Q: What does HSE06 hybrid DFT give for β-tellurium trioxide?
A: The calculated least direct gap is 3.05 eV.

Q: What does r2SCAN meta-GGA give for ruthenium tin boride (Ru<sub>4</sub>SnB<sub>2</sub>) (I4/mcm)?
A: The formation energy is -0.04 eV per atom.

Q: What does r2SCAN meta-GGA give for barium iron selenide (BaFe<sub>2</sub>Se<sub>4</sub>) (I4/m)?
A: The density-of-states mass of the electrons is 6.40 mₑ, the electron mass in the lightest direction is 2.11 mₑ, the electron mass in the heaviest direction is 3.02 mₑ, the electrons' distance to the next band at their edge is 0.22 eV, the density-of-states mass of the holes is 6.10 mₑ and the hole mass in the lightest direction is 0.65 mₑ.

Q: What does r2SCAN meta-GGA give for the Y-Ru-Ga compound Y<sub>6</sub>RuGa (P2<sub>1</sub>/m)?
A: The formation energy is -0.33 eV per atom.

Task: estimate the r2SCAN+D4 result for BiI3 (Pnma).
Answer: holes' least distance to the next band, among the states near their edge 0.00 eV, hole mass in the lightest direction 0.75 mₑ, hole mass in the heaviest direction 48.91 mₑ, holes' distance to the next band at their edge 0.04 eV and limited density-of-states mass of the electrons 1.39 mₑ

Q: What does r2SCAN+rVV10 give for TaMoS4 (Pm)?
A: The density is 6.01 g/cm³, the energy above competing phases is 10 meV/atom, the cohesive energy is 5.53 eV/atom and the states at Fermi level is 0.35 per eV per atom.

Task: estimate the r2SCAN+rVV10 result for K<sub>2</sub>VO<sub>2</sub>N (Cmce).
Answer: formation energy -1.96 eV per atom

Task: estimate the r2SCAN+rVV10 result for BaBiPo<sub>8</sub> (R-3m).
Answer: width of the hyperbolic range of photon energy 0.00 eV, chroma C* 6, lightness L* 96, redness a* -5, yellowness b* 4 and least plasma energy over polarisations 2.01 eV

Task: estimate the DFT (PBEsol) result for cubic Laves phase SrPd<sub>2</sub> (Fd-3m).
Answer: formation energy -0.63 eV per atom

Task: estimate the r2SCAN meta-GGA result for KLiZn(N3)4 (I222).
Answer: magnetic moment 0.00 μB per atom

Q: What does r2SCAN meta-GGA give for KBaNb2O6 (Fm-3m)?
A: The mean ε2 of the transitions between bands from 800 to 2500 nm is 0.2, the mean absorption of a small sphere in water from 700 to 1350 nm is 39.1 μm² per μm³ and the mean absorption of a small sphere in water from 400 to 700 nm is 1.1 μm² per μm³.

Task: estimate the r2SCAN meta-GGA result for yttrium zirconium sulfide (YZr<sub>3</sub>S<sub>6</sub>) (C2/m).
Answer: density 4.28 g/cm³, cohesive energy 5.84 eV/atom and states at Fermi level 0.511 per eV per atom

Q: What does HSE06 hybrid DFT give for CuZnGeSi<sub>2</sub>As<sub>5</sub> (Cm)?
A: The formation energy is -0.12 eV per atom.

Task: estimate the r2SCAN meta-GGA result for O3-lithium titanium disulfide.
Answer: formation energy -1.63 eV per atom

Q: What does r2SCAN+rVV10 give for CaMgAs<sub>2</sub>O<sub>7</sub> (C2)?
A: The density is 3.89 g/cm³, the energy above competing phases is 11 meV/atom and the cohesive energy is 4.95 eV/atom.

Q: What does r2SCAN+rVV10 give for calcium fluoride (Ca<sub>7</sub>F<sub>12</sub>) (P-1)?
A: The magnetic moment is 0.00 μB per atom.